Computed values

Q: What does r²SCAN+D3(BJ)-ATM give for WTa<sub>3</sub>O<sub>8</sub> (space group I4/mmm) (remark: doubtful: it includes the strain energy of another functional's geometry)?
A: The formation energy is -2.32 eV atom⁻¹.

Task: estimate the LDA result for Pt<sub>4</sub>VS<sub>3</sub>Se<sub>7</sub> (space group P3m1) (remark: doubtful: it includes the strain energy of another functional's geometry).
Answer: formation energy -0.46 eV atom⁻¹

Q: What does r²SCAN+rVV10 give for Co3Ag4Cu5 (space group P3m1) (remark: doubtful: it includes the strain energy of another functional's geometry)?
A: The formation energy is 0.20 eV atom⁻¹.

Task: estimate the MS-PBEl result for SnV<sub>6</sub>Ge (space group Pm-3).
Answer: formation energy -0.25 eV atom⁻¹

Q: What does BEEF-vdW give for CuCr2SnO6 (space group R3) (remark: doubtful: it includes the strain energy of another functional's geometry)?
A: The formation energy is -1.54 eV atom⁻¹.

Q: What does SevenNet-0 (machine-learned potential) give for PtCaSb<sub>2</sub> (space group P4/nmm)?
A: The formation energy is -0.68 eV atom⁻¹.

Q: What does LDA give for C<sub>8</sub>H<sub>10</sub>BrNO (space group P-1) (remark: doubtful: it includes the strain energy of another functional's geometry)?
A: The formation energy is -0.31 eV atom⁻¹.

Task: estimate the optB86b-vdW result for C16H22Br6F2Sb2Sn (space group P-1) (remark: doubtful: it includes the strain energy of another functional's geometry).
Answer: formation energy -0.21 eV atom⁻¹

Task: estimate the PBEsol result for plutonium trifluoride (space group P6<sub>3</sub>/m).
Answer: formation energy -3.64 eV atom⁻¹
Measurements on PuF3 (P-3c1) find a formation enthalpy of -1569 kJ/mol.

Q: What does PET-OMat-S (machine-learned potential) give for Al<sub>3</sub>Co<sub>2</sub>Mn (space group I4/mmm)?
A: The formation energy is -0.47 eV atom⁻¹.

Q: What does RPA@r²SCAN give for VWZn (space group P3m1)?
A: The formation energy is 0.16 eV atom⁻¹.

Task: estimate the r2SCAN result for PtIrBaSe<sub>6</sub> (space group P312).
Answer: formation energy -0.57 eV atom⁻¹